| compound | space group | system | method | remark | electron work function [eV] |
|---|---|---|---|---|---|
| (001)-oriented Ag₄Si surface | P4̄2₁c | 8.6 Å thick film | HSEsol | - | 4.25 |
| (100)-oriented CuAgMg₄ surface | I422 | 9.7 Å thick film | HISS | - | 3.51 |
| (010)-oriented FeMnB₂ surface | Amm2 | 8.7 Å thick film | HISS | - | 4.07 |
| (001)-oriented Ni₃Rh₂ surface | Immm | 12.8 Å thick film | r2SCAN+rVV10 | - | 4.70 |
| (112̄0)-oriented Zn₂Rh₃Sb surface | P3̄m1 | 6.5 Å thick film | r2SCAN+SOC | - | 4.75 |
| KBiTe2 | R-3m | (10-10) surface, 6.5 Å film | DFT (LDA) | doubtful: the k-mesh, or the interpolation on it, may be too coarse | 3.67 |
| (110)-oriented Ti₄HfC₅ surface | I4/mmm | 4.4 Å thick film | optB88-vdW | - | 3.93 |
| (112̄0)-oriented CuAgSr surface | P6̄m2 | 13.4 Å thick film | DFT (LDA) | - | 3.00 |
| (110)-oriented Ga₂CuBa₈ surface | C2/m | 10.8 Å thick film | vdW-DF3-opt2 | - | 2.46 |
| (010)-oriented SnZn₅Sc₆ surface | Cmmm | 21.3 Å thick film | hybrid DFT (HSE06) | - | 3.82 |
| (010)-oriented AlNiCa surface | Pbcm | 15.0 Å thick film | vdW-DF2 | - | 3.44 |
| (010)-oriented In₄Sr₃Ge₂ surface | C2/m | 6.9 Å thick film | DFT-PBEsol | - | 3.52 |